## cryolite-type F6GaNa3
r2SCAN results
ΔHf: -3.0 eV/atom

## C3Cr2Ho2 (No. 12)
r2SCAN results
ΔHf: -0.4 eV/atom

## antiperovskite Fe3NNi
r2SCAN results
ΔHf: -0.1 eV/atom

## NNi2Zr4 (No. 227)
r2SCAN results
ΔHf: -0.8 eV/atom

## CdGeN2 (No. 33)
r²SCAN+rVV10 results
ΔHf: -0.2 eV/atom

## Ag6(TeO6)(O2) (R-3)
r2SCAN results
ΔHf: -0.4 eV/atom

## O13V6 (No. 12)
r2SCAN results
ΔHf: -2.6 eV/atom
experimental value: formation enthalpy = -1062 kcal/mol (298 K)

## Al2Ir3Ti (No. 12)
r2SCAN results
ΔHf: -1.0 eV/atom

## Tm2PtN2 (I4/mmm)
HSE06 results
ΔHf: -1.6 eV/atom

## B4HfHo (No. 191)
r2SCAN results
ΔHf: -0.9 eV/atom

## MoO12Sc6 (No. 148)
r2SCAN results
ΔHf: -3.5 eV/atom

## CaCu8Ni4 (No. 139)
r2SCAN results
ΔHf: 0.0 eV/atom

## Mg2P2Se6 (No. 148)
r²SCAN+rVV10 results
ΔHf: -0.7 eV/atom

## Sc2NiS (Cmcm)
r2SCAN results
ΔHf: -1.3 eV/atom

## YSc2N3 (P-3m1)
HSE06 results
ΔHf: -1.9 eV/atom

## CaO2 (I4/mmm)
r²SCAN+rVV10 results
ΔHf: -2.2 eV/atom
experimental value: formation enthalpy = -156.4 kcal/mol (tetragonal, 298 K)

## La7Rh5 (No. 12)
r2SCAN results
ΔHf: -0.7 eV/atom

## barium monoferrite (BaFe2S4)
r2SCAN results
ΔHf: -1.2 eV/atom

## distorted infinite-layer CaFeO2
r2SCAN results
ΔHf: -2.3 eV/atom

## Nb3S6Zn (No. 182)
r2SCAN results
ΔHf: -1.2 eV/atom

## CsTlNiF6 (Imma)
r²SCAN+U results
ΔHf: -2.4 eV/atom

## Sr2Rh12Sn7 (P-6)
PBEsol results
ΔHf: -0.4 eV/atom

## Rh5Cu (P-3m1)
vdW-DF-cx results
ΔHf: 0.0 eV/atom

## Sm2TeTl (No. 63)
HSE06 results
ΔHf: -1.1 eV/atom

## Bi2TeTl (No. 123)
r²SCAN+rVV10 results
ΔHf: -0.1 eV/atom

## O7WY3 (No. 20)
r2SCAN results
ΔHf: -3.4 eV/atom

## Al2InSc2 (No. 127)
r2SCAN results
ΔHf: -0.5 eV/atom

## Ba2PdSi3 (Fmmm)
r2SCAN results
ΔHf: -0.6 eV/atom

## Ba2HfO4 (No. 139)
r²SCAN+rVV10 results
ΔHf: -3.5 eV/atom

## MgAg3Sn (P21/m)
r2SCAN results
ΔHf: -0.1 eV/atom

## Ge5Li2Mg2O13 (No. 2)
r2SCAN results
ΔHf: -2.1 eV/atom

## AlCuSe4Si (No. 82)
r²SCAN+rVV10 results
ΔHf: -0.6 eV/atom